DFT results

According to a mean-field microkinetic model on optB88-vdW//rev-vdW-DF2 (worse than guessing on published processes), thermal ALD of TiSi2 on Si-terminated C54-TiSi2(111) from Ti(CH3)2Cp2, then SiH2Cl2 (doses: 10 Pa for 2 s then 100 Pa for 10 s, with 5 s purges) (remark: this model missed its lab check; the model has no sink for the precursor's carbon, so any that stays limits growth; saturation is unsure, as dense layers rebuild the surface; no growth of TiSi2, with solid SiC favoured; that may be false, as this functional puts deposition too far uphill; not yet steady) has a net Si growth per cycle (400 °C) of 0.027 atoms/nm² and a net Ti growth per cycle (400 °C) of 0.013 atoms/nm².

According to a mean-field microkinetic model on rev-vdW-DF2 (worse than guessing on published processes), thermal atomic layer deposition of WSi2 from WF6 followed by SiH2Cl2 on the Si-terminated (112) surface of tetragonal WSi2 (doses: 10 Pa for 2 s then 100 Pa for 10 s, with 5 s purges) (remark: this model missed its lab check; some by-products' volatility is assumed; saturation is unsure, as dense layers rebuild the surface; no growth of WSi2; that may be false, as this functional puts deposition too far uphill) has a net Si growth per cycle (100 °C) of 0.00 atoms/nm², a net W growth per cycle (100 °C) of 0.00 atoms/nm², a net Si growth per cycle (300 °C) of 0.00 atoms/nm² and a net W growth per cycle (300 °C) of 0.020 atoms/nm².

According to a mean-field microkinetic model on rev-vdW-DF2 (worse than guessing on published processes), thermal ABC-type ALD of TaSi2 (A = TaI5, B = SiH4, C = H2) on Si-terminated TaSi2(10-12) (doses: 10 Pa for 2 s then 100 Pa for 10 s then 100 Pa for 10 s, with 5 s purges) (remark: this model missed its lab check; growth from the precursor alone may be false; some by-products' volatility is assumed; saturation is unsure, as dense layers rebuild the surface; no growth of TaSi2; that may be false, as this functional puts deposition too far uphill) has a net Si growth per cycle (100 °C) of 0.00 atoms/nm² and a net Ta growth per cycle (100 °C) of 0.00 atoms/nm².

According to a mean-field microkinetic model on rev-vdW-DF2 (worse than guessing on published processes), the thermal TiSi ALD cycle TiCl4/purge/SiH2Cl2/purge on Si-terminated TiSi(210) (axes b < c < a) (doses: 10 Pa for 2 s then 100 Pa for 10 s, with 5 s purges) (remark: this model missed its lab check; no growth of TiSi; that may be false, as this functional puts deposition too far uphill) has a net Si growth per cycle (400 °C) of 0.017 atoms/nm² and a net Ti growth per cycle (400 °C) of 0.0083 atoms/nm².